Gd-doped polar orthorhombic HfO2 (Pca2₁) with Gd on 12.5% of cation sites and charge-compensating vacancies on 3.12% of O sites ((111) film, 0% biaxial strain, one Hf28Gd4O62 SQS) was studied in r²SCAN+rVV10, where its effective coordination number of Gd equals 6.8, its mean bond length of Gd equals 2.319 Å, its effective coordination number of Hf equals 6.5, its mean bond length of Hf equals 2.126 Å, its effective coordination number of O equals 3.3 and its mean bond length of O equals 2.139 Å.